Computed values

Task: estimate the DFT (r2SCAN) result for SrNi9 in P-1.
Answer: formation energy 0.04 eV/atom

In the lab, BaO (Fm-3m) shows an ionisation energy of 5 eV (photoemission threshold).
Q: What does DFT (r2SCAN) give for the rocksalt BaO (100) surface in Fm-3m?
A: The ionization energy is 3.20 eV.

Q: What does r2SCAN+DMFT at 600 K with no U on the anions and a fixed double counting, paramagnetic, at long wavelengths give for LTT La2NiO4 (double counting: fixed, bands: r2scan, kelvin: 600, wavelength: 633)?
A: The long-wavelength refractive index from DMFT is 2.59.

Task: estimate the DFT (r2SCAN) result for hexagonal Hf2TiSnB4 in P-6m2.
Answer: intrinsic resistivity at 300 K 9.8 μΩ·cm

Task: estimate the r2SCAN+rVV10 result for triclinic Ba16GeO17 in P1.
Answer: ρ 5.97 g/cm3, energy above the lowest-energy combination of other phases 54 meV/atom and cohesive energy of the solid 5.33 eV/atom

Task: estimate the hybrid DFT (HSE06) result for Sr5Ge2N6 in C2/c.
Answer: formation energy -0.62 eV/atom

Q: What does AMSET without the carriers' screening of phonons (r2SCAN's bands fitted to HSE06's, with spin-orbit coupling) give for trigonal BaCu2TiTe4 in P3_121 (temperature: 600, bands: hse06, carriers: electrons, doping: 19)?
A: The AMSET electron drift mobility at T = 600 K is 5 cm²/Vs, the electron mobility μ_e at 600 K along the second-highest-mobility axis (AMSET) is 7 cm²/Vs, the relative contribution of polar optical phonons to electron scattering in the pure crystal at 600 K is 96 %, the electron POP scattering rate at 600 K (undoped crystal) is 170.3 per ps, the AMSET carrier mobility at an n-type doping level of 10¹⁹ cm⁻³ and T = 600 K is 4 cm²/Vs and the electron conductivity σ_n at 600 K (10¹⁹ electrons/cm³, AMSET) is 6 S/cm.

Task: estimate the DFT (r2SCAN) result for monoclinic Cs3Sc(BO3)2 in P2_1/c.
Answer: modulus of elasticity in shear 10.4 GPa and elastic modulus (E) 27.3 GPa

Q: What does r2SCAN+rVV10 give for NiAs-type MgPo?
A: The formation energy is -0.72 eV/atom.

Task: estimate the r2SCAN+U result for LiVO2 in C2/m.
Answer: formation energy -2.48 eV/atom

Q: What does DFT (r2SCAN) give for trigonal Mo2F in P-3m1?
A: The formation energy is -0.40 eV/atom.

Task: estimate the DD-r2SCANH with spin-orbit coupling result for cuprite (Cu2O).
Answer: E_g^dir − E_g (DD-r2SCANH) 0.00 eV

Q: What does PBEsol, with the gap widened to HSE06's give for Th3P4-type Zr3N4 (carriers: holes)?
A: The high-frequency dielectric constant with the band gap corrected to the HSE06 value is 10.8 and the ε_static (E_g widened to the HSE06 value) is 41.1.

Task: estimate the r2SCAN+rVV10, from the Fermi surface result for tetragonal Au2HgZn2 in I4/mmm.
Answer: mean free-carrier plasma frequency ω_pl 8.50 eV

Task: estimate the DFT (r2SCAN) result for triclinic PbThMo10Re2Se4S12 in P-1.
Answer: atomic volume 19.2 Å3/atom

Task: estimate the DFT (r2SCAN) result for hexagonal SrCa3Al4Ge4 in P-6m2.
Answer: computed band gap 0.00 eV

Q: What does hybrid DFT (HSE06) give for cubic HfSi in F-43m?
A: The magnetic moment per atom is 0.00 μB/atom.

Q: What does r2SCAN+rVV10 give for LiDy4MgHfTaO12 in P-1?
A: The formation energy is -3.62 eV/atom.

Task: estimate the r2SCAN+rVV10 result for orthorhombic RuIn2 in Fddd.
Answer: modulus of elasticity in shear 57 GPa and elastic modulus (E) 151 GPa

Q: What does DFT (r2SCAN) give for rhombohedral NaIrO2 in R-3m?
A: The ρ is 9.26 g/cm3, the energy above the lowest-energy combination of other phases is 59 meV/atom and the cohesive energy of the solid is 4.62 eV/atom.

Task: estimate the r2SCAN, Reuss's bound at 300 K result for monoclinic Be2GeO4 in P2_1/c.
Answer: r2SCAN Reuss-averaged bulk modulus at 300 K 112.5 GPa

Q: What does r2SCANh give for rhombohedral LuGa(BO3)2 in R-3?
A: The computed band gap is 6.70 eV.

Task: estimate the hybrid DFT (HSE06) result for tetragonal CuAl2AsSe2 in I-4m2.
Answer: computed min. direct gap 1.83 eV, ρ 4.36 g/cm3 and energy above the lowest-energy combination of other phases 15 meV/atom

Q: What does DFT (r2SCAN) give for trigonal Cs3Li2ScF8 in P-3m1?
A: The ρ is 4.03 g/cm3, the energy above the lowest-energy combination of other phases is 40 meV/atom and the cohesive energy of the solid is 4.56 eV/atom.